Calculated properties

| Formula | Case | Theory | Remark | log10 of the net rate per site in s⁻¹ at 150 °C, ignoring competing reactions | log10 of the net rate per site in s⁻¹ at 250 °C, ignoring competing reactions | log10 of the net rate per site in s⁻¹ at 350 °C, ignoring competing reactions |
|---|---|---|---|---|---|---|
| a-SiO<sub>2</sub> with an OH site density of 4.1 sites/nm² | reaction [C2H3O2]* + TiCl4 → Cl* + [C2H3O2]TiCl3 at a full inhibitor layer of acetic acid (bound by AcOH + OH* → C2H3O2* + H2O; 3.4 per nm²), less one molecule per cell,, at a gas pressure of 10 Pa, in a 1.45 nm² simulation cell | transition-state theory on HSE06-D3(BJ)//r2SCAN+rVV10 | not checked against measurements; an unconfirmed saddle; one patch of a glass that a learned potential made; the slab has a lower form; with estimated vibrations | -7.5 | -6.0 | -5.0 |